Simulation summary

Ta₄TiN₆ (101̄2) (space group P6₃22) / DFT-PBEsol / surface energy 2.4 J/m²
Ba4Pt11In (space group R3m), (0001) surface / DFT-r2SCAN / surface energy 0.9 J/m²
AlNb₃Ti₂ (101̄1) (space group P3̄m1) / DFT-r2SCAN / surface energy 2.2 J/m²
WMoSe2S2 (space group P-6m2), (11-28) surface / r²SCAN+rVV10 / surface energy 1.5 J/m²
Al₂Pd₂Sr (103) (space group I4/mmm) / DFT-PBEsol / surface energy 0.9 J/m²
AlAg₃BaSi (112̄1) (space group P6̄m2) / DFT-PBEsol / surface energy 0.7 J/m²
Ca3Mg6SnGeSi3 (space group P63), (11-20) surface / DFT-r2SCAN (remark: may be polar) / surface energy 0.9 J/m²
FeMnMo₆V₂ (011̄5) (space group R3m) / DFT-r2SCAN / surface energy 2.9 J/m²
CoZn₃S₄ (331) (space group P4̄3m) / DFT-r2SCAN (remark: may be polar) / surface energy 0.8 J/m²
PrK₂SbS₄ (112) (space group P1̄) / r²SCAN+rVV10 / surface energy 0.4 J/m²
TaFePb₂O₆ (213) (space group I4mm) / DFT-r2SCAN (remark: may be polar) / surface energy 0.9 J/m²
LaMg2Bi2 (space group P-3m1), (01-13) surface / r²SCAN+rVV10 / surface energy 0.6 J/m²